Calculated properties

Within r2SCAN, Ir3Ga2S2 (R-3m) is found to have an electric field gradient V$_{zz}$ at S of -1.44 ×10²¹ V/m², a S quadrupolar asymmetry parameter η$_Q$ of 0.00, an absolute value of eQV_zz/h at the sulfur nucleus of 2.41 MHz and a highest-frequency S NQR line of 1.21 MHz.

monoclinic RhPd$_2$Pt$_8$ (C2/m) was studied in r2SCAN, where its DOS at E$_F$ equals 1.38 per eV per atom.

trigonal LaZnSb (P3m1) was studied in r2SCAN+rVV10, where its computed energy gap equals 0.0 eV.

Within r2SCAN, monoclinic Bi$_5$O$_7$(NO$_3$) (P2$_1$/c) is found to have a heat of formation of -1.1 eV atom⁻¹.

Tl5Mg3Br12 (P-62m) was studied in r2SCAN+rVV10, where its V/N equals 30 Å³ per atom.

tetragonal La$_2$Pd$_2$Pt$_5$Sb (P4/mbm) was studied in r2SCAN, where its absorptive part of the interband relative permittivity at 0.5 eV equals 42, its absorptive part of the interband relative permittivity at 0.75 eV equals 45, its absorptive part of the interband relative permittivity at 1 eV equals 40, its absorptive part of the interband relative permittivity at 1.25 eV equals 36, its absorptive part of the interband relative permittivity at 1.5 eV equals 30 and its absorptive part of the interband relative permittivity at 2 eV equals 26.

tetragonal MnPd$_5$In$_4$ (P4/mmm) was studied in r2SCAN, where its absorptive part of the interband relative permittivity at 0.5 eV equals 59, its absorptive part of the interband relative permittivity at 0.75 eV equals 25, its absorptive part of the interband relative permittivity at 1 eV equals 17, its absorptive part of the interband relative permittivity at 1.25 eV equals 9.1, its absorptive part of the interband relative permittivity at 1.5 eV equals 7.4 and its absorptive part of the interband relative permittivity at 2 eV equals 6.7.

monoclinic KYTi$_2$O$_6$ (C2/c) was studied in r2SCAN, where its K 3p PDOS per atom integrated over occupied states equals 6.0, its VBM-referenced center of mass of the occupied K 3p partial DOS equals -10.86 eV, its Y 4d PDOS per atom integrated over occupied states equals 1.2, its VBM-referenced center of mass of the occupied Y 4d partial DOS equals -2.12 eV, its Ti 3d PDOS per atom integrated over occupied states equals 2.1 and its VBM-referenced center of mass of the occupied Ti 3d partial DOS equals -2.31 eV.